Calculated properties

Ta4Pb4C5Ge3 in P3m1 by DFT-LDA (remark: doubtful: it includes the strain energy of another functional's geometry) -> formation energy 0.86 eV/atom